PBEsol+DMFT at 600 K with a fixed double counting, paramagnetic run on La2FeGe4 (Amm2), double counting: fixed, kelvin: 600 finished: paramagnetic DMFT band gap = 0.0 eV, DMFT mass enhancement = 1.70, DMFT Sommerfeld coefficient C_el/T per formula unit = 31.8 mJ/(mol K²), largest long-lived local moment of the paramagnet along a single axis from dynamical mean-field theory = 1.00 μ_B, largest unscreened (instantaneous) local moment along one axis within DMFT = 1.91 μ_B
r2SCAN+rVV10 run on Fe2PdS4 (P-4m2) finished: D_calc = 4.77 g/cm³, E_hull (compound itself excluded from the hull) = 62 meV per atom, E_coh per atom = 4.27 eV/atom, D(E_F) = 0.49 per eV per atom